1. Mg3Ru2 in P4132, cubic, r2SCAN-relaxed structure: HSE06 ρ₀λ product (constant mean free path approximation) 32.0 ×10⁻¹⁶ Ω m²